DFT results

Calculations on the Pd-Cd-Al compound Pd4Cd3Al (I4/mmm) with HSE06 hybrid DFT yield an average DOS within approximately ±0.2 eV of the Fermi level of 0.335 states/eV per atom.